First-principles data

Crystal  Space group  Case  Method  Result
PbIn2Cl6  R3, No. 146  lattice parameters set to In2PbBr6 values  GGA-PBEsol  lowest optical phonon frequency at Γ (imaginary shown as negative) 35.18 cm-1; relative permittivity ε_r (electronic contribution, averaged over directions) 3.560; mean long-wavelength refractive index 1.887; optical anisotropy Δn (n_e − n_o) 0.006
L10 PdPt  P4/mmm, No. 123  lattice parameters set to MnPd values  HSE  density of electronic states g(E) within roughly 0.4 eV on either side of the Fermi level 0.926 states/eV per atom; Γ-point frequency of the computational cell's topmost phonon branch 182.3 cm-1
AuCd-type PtMo  -  +1% uniaxial strain parallel to [001]  PET-MAD-S 1.6 (machine-learned potential)  strain energy E_s 1.824 meV atom⁻¹; uniaxial stress (+ tensile, − compressive) 3.842 GPa
ScFe  Pm-3m  -  WC  density of electronic states g(E) within roughly 0.4 eV on either side of the Fermi level 1.437 states/eV per atom; spin polarization around the Fermi energy -61.34 %; largest on-site spin moment 0.926 μB